Task: estimate the transition-state theory on r2SCAN+rVV10 with PBEsol's prefactor result for a single Cu adatom on Cu(100) with Ti in a quarter of its top layer (remark: not checked against measurements; the added element's arrangement is assumed; the prefactor is assumed, and may be tenfold off).
Answer: surface exchange rate per path for the adatom at 25 °C 1.2e+08 s⁻¹, surface exchange rate per path for the adatom at 100 °C 1e+09 s⁻¹, surface exchange rate per path for the adatom at 250 °C 1.2e+10 s⁻¹ and surface exchange rate per path for the adatom at 400 °C 4.6e+10 s⁻¹

Q: What does transition-state theory on RPBE with r2SCAN+rVV10's prefactor give for a single Ru adatom on Mo(110) with Ge in a quarter of its top layer (remark: not checked against measurements; the added element's arrangement is assumed; the prefactor is assumed, and may be tenfold off)?
A: The surface exchange rate per path for the adatom at 25 °C is 120000 s⁻¹, the surface exchange rate per path for the adatom at 100 °C is 3.2e+06 s⁻¹, the surface exchange rate per path for the adatom at 250 °C is 1.4e+08 s⁻¹ and the surface exchange rate per path for the adatom at 400 °C is 1.1e+09 s⁻¹.